SevenNet-0 (machine-learned potential) run on SrPbGe2O6 (space group P4/mmm) (remark: without LO-TO splitting) finished: highest Γ-point phonon frequency = 664 cm⁻¹
r²SCAN run on NaAgSe (space group I4/mmm) finished: cell volume per atom = 31.3 Å^3/atom
HSE06@PBE run on CdSnO2 (space group P4mm, #99), under an applied pressure of 4 GPa finished: computed VBM–CBM gap = 1.35 eV
GGA-PBEsol run on VTaN2 (space group P-6, #174) finished: formation enthalpy = -1.26 eV per atom
GGA-PBE run on GdTaP2Cl2 (space group R-3m) finished: lattice parameter along the a axis = 4.680 Å, c-axis lattice parameter = 20.91 Å, mass density = 5.917 g/cm^3, average nearest-neighbor distance = 2.592 Å
GGA-PBEsol run on R-Nb2O5 (space group C2/m), +1% uniaxial strain along [010] finished: strain energy Es = 0.949 meV per atom, uniaxial stress σ (positive in tension) = 2.270 GPa
HSE run on Pt2NCl (space group P-4m2, #115), (001)-plane biaxial strain: +1.6%, cell clamped out of plane finished: computed VBM–CBM gap = 0.00 eV
r²SCAN run on ScBN2 (space group P3m1, #156) finished: hole effective mass mh* harmonically averaged over directions = 1.126 m₀
GGA-PBEsol run on Hf2CaSrO6 (space group I-42m, #121) finished: me* = 0.80 m₀
GGA-PBE run on ZrSeTe, 2D sheet, +1.6% in-plane uniaxial strain perpendicular to the shortest lattice vector finished: computed VBM–CBM gap = 0.00 eV
rev-vdW-DF2 run on Mo3NbS8 (space group P-6m2, #187) finished: density of states N(E) averaged over approximately EF ± 0.4 eV = 0.192 states/eV per atom
rigid-ion Morse (force field) run on SnZn2SiO6 (space group R3, #146), under +1.12% shear between [0001] and [1-100] finished: strain energy Es = 0.343 meV per atom, τ = 0.999 GPa